Computed values

* WO$_{3}$ (amorphous), reaction W-O + NH3 → W-NH2 + H-O of one molecule with one W-O bond, at one 1.7 Å bond picked as typical, with the attacked W bonded to 5 O, and the leaving O to 1 W, in the product: r²SCAN+rVV10 (remark: a learned potential made the glass; its cells are open ones, with large voids; the attacked bond doesn't fully break) leaving-group distance d(W–O_lg) at the attacked W 1.84 Å, W(attacked)–N(molecule) distance 1.95 Å, N(molecule)–H(transferred) distance 3.41 Å, distance between the leaving O and the transferred H 1.00 Å